Calculated properties

TM gives rhombohedral AlSc₃O₆ (R-3, rhombohedral) a reciprocal of the direction-averaged inverse hole effective mass of 2.017 m0.

PBEsol+D3(BJ) predicts that monoclinic Ag₂La₂Sr₂Se₃S₃ (Cm, monoclinic) (remark: doubtful) has a reciprocal of the direction-averaged inverse hole effective mass of 0.519 m0.

PBEsol gives tetragonal Ag₂SI₄ (I4/m, tetragonal) a reciprocal of the direction-averaged inverse hole effective mass of 0.869 m0, a Voigt–Reuss–Hill shear modulus of 7.97 GPa, a Hill Young's modulus EH of 19.85 GPa, an elastic constant C11 of 25.34 GPa and an elastic constant C12 of 0.11 GPa.

r²SCAN predicts that trigonal ZnScRbCl₆ (P312, trigonal) (remark: doubtful) has a reciprocal of the direction-averaged inverse hole effective mass of 4.312 m0.

r²SCAN predicts that SrCaTe6 (P-4) has a reciprocal of the direction-averaged inverse hole effective mass of 0.658 m0.

PBEsol gives trigonal GaSrCsCl₆ (P312, trigonal) (remark: doubtful) a reciprocal of the direction-averaged inverse hole effective mass of 8.962 m0.

r²SCAN predicts that cubic MgSr₇Si₄ (P-43m, cubic) has a reciprocal of the direction-averaged inverse hole effective mass of 0.772 m0.

WC gives rhombohedral HfMnBr₆ (R-3, rhombohedral) (remark: doubtful) a reciprocal of the direction-averaged inverse hole effective mass of 1.174 m0.